Q: What does r²SCAN give for Tl₂PtBr₅F (#107) (remark: without LO-TO splitting)?
A: The highest phonon wavenumber at q = 0 (without LO–TO splitting) is 507 cm^-1.

Task: estimate the r²SCAN result for TiVCo₂Sb₂ (#115) (remark: without LO-TO splitting).
Answer: highest phonon wavenumber at q = 0 (without LO–TO splitting) 272 cm^-1

Task: estimate the r²SCAN result for BAl₃P₂Sb₂ (#8) (remark: without LO-TO splitting).
Answer: highest phonon wavenumber at q = 0 (without LO–TO splitting) 568 cm^-1

Q: What does PBEsol give for InAl₃N₂As₂ (#156) (remark: without LO-TO splitting)?
A: The highest phonon wavenumber at q = 0 (without LO–TO splitting) is 703 cm^-1.

Task: estimate the Stillinger-Weber (force field) result for Cd₃ZnS₃Te (#156) (+3% (0001) biaxial strain) (remark: without LO-TO splitting).
Answer: highest phonon wavenumber at q = 0 (without LO–TO splitting) 438 cm^-1

Q: What does PBEsol give for BeLiVO₄ (#82) (+0.75% (100) biaxial strain) (remark: without LO-TO splitting)?
A: The highest phonon wavenumber at q = 0 (without LO–TO splitting) is 874 cm^-1.

Task: estimate the PBEsol result for Na₂CuNbS₄ (#121) (remark: without LO-TO splitting).
Answer: highest phonon wavenumber at q = 0 (without LO–TO splitting) 412 cm^-1

Q: What does PBEsol give for Cu₂HgSiSe₄ (#121) (-1.5% (001) biaxial strain) (remark: without LO-TO splitting)?
A: The highest phonon wavenumber at q = 0 (without LO–TO splitting) is 407 cm^-1.